- cubic titanium nitride (TiN) (Fm-3m), decohesion at a (100) layer of niobium atoms substituting for titanium, 2.79 Nb per nm² or 1 per 4 primitive cells of the plane, neutral cell, cut between atomic planes 2.12 Å apart, with Ti and N outermost on both sides: r²SCAN+rVV10 on r²SCAN geometries (remark: not checked against measurements) change in the rigid work of separation per Nb atom (from the pure crystal's) 0.01 eV, peak traction (in rigid separation, estimated at r2SCAN's peak opening) 34.4 GPa, relative change in the peak traction (from the pure crystal's, estimated at r2SCAN's peak opening) 1.4 %